Task: estimate the transition-state theory on rev-vdW-DF2//r²SCAN+rVV10 (no better than guessing on published processes) result for the initial uptake of bis(cyclopentadienyl)dihydridomolybdenum after the inhibitor acetylacetone (enol) (100 Pa; a layer with a one-molecule gap in each cell wherever it stays) on bare Mo(110) surface versus an amorphous Si3N4 surface with 4.3 NH2 per nm² and 4.3 NH per nm² (precursor at 10 Pa) (remark: this method missed its lab check on sticking probabilities; first steps on ideal surfaces, not a film's selectivity; one patch of a glass that a learned potential made; the slab has a lower form; this approach missed its lab check on selectivity; uptake on Mo(110) may be too high).
Answer: log10[uptake rate on Mo(110) / uptake rate on Si3N4] at 150 °C 2.1, log10[uptake rate on Mo(110) / uptake rate on Si3N4] at 250 °C 1.8 and log10[uptake rate on Mo(110) / uptake rate on Si3N4] at 350 °C 1.6